| crystal | functional | remark | distance to the nearest Cu atom (at the easiest hop's saddle) [Å] | height above the clean surface's outermost atom (at the easiest hop's saddle) [Å] | Bader charge (at the easiest hop's saddle) [e] | magnitude of its Hirshfeld spin moment (at the easiest hop's saddle) [μB] |
|---|---|---|---|---|---|---|
| a single W adatom on Cu(100) with Ge in a quarter of its top layer | r²SCAN+rVV10 | functionals disagree on its spin; the added element's arrangement is assumed | 2.38 | 1.58 | 0.35 | 3.37 |